{"compound": "ordered Ge₀.₅Si₀.₅O₂", "space_group": "P4̄2₁m, #113", "system": "-1% biaxial strain in the (001) plane", "method": "HSE06@PBE", "calculated band gap [eV]": 5.09}
{"compound": "SrCaTi₂O₆", "space_group": "Fm3̄m, #225", "method": "GGA-PBEsol", "calculated band gap [eV]": 1.87}
{"compound": "magnesium titanate", "space_group": "C2/m, #12", "system": "+3% biaxial strain in the (001) plane, other dimensions held", "method": "GGA-PBE", "calculated band gap [eV]": 2.75, "expt.": "unstrained MgTiO3 (geikielite, R-3): band gap = 3.7 eV"}
{"compound": "aluminum monoxycarbide", "space_group": "Ima2, #46", "method": "BLYP", "calculated band gap [eV]": 0.00}
{"compound": "MoSiC2", "space_group": "P3m1", "method": "PW91", "calculated band gap [eV]": 0.00}
{"compound": "Ce₂ZrO₆", "space_group": "I4/mmm, #139", "method": "HSE03", "calculated band gap [eV]": 3.20}
{"compound": "AgYF₂I₂", "space_group": "R3m, #160", "system": "on the lattice of NaYF2I2", "method": "optB88-vdW", "calculated band gap [eV]": 0.55}
{"compound": "Sr₄BiSb", "space_group": "Cmmm, #65", "method": "PBE+D3(BJ)", "calculated band gap [eV]": 0.00}
{"compound": "InTiCN", "space_group": "R3m, #160", "method": "r2SCAN meta-GGA", "calculated band gap [eV]": 0.41}
{"compound": "YAlGa₆N₈", "space_group": "C2/m, #12", "method": "r2SCAN meta-GGA", "calculated band gap [eV]": 0.59}
{"compound": "MgInAlO₄", "space_group": "R3m, #160", "method": "r2SCAN meta-GGA", "calculated band gap [eV]": 3.31}
{"compound": "W₂MoSi₆", "space_group": "C222, #21", "system": "+2.4% biaxial strain in the (100) plane", "method": "PW91", "calculated band gap [eV]": 0.00}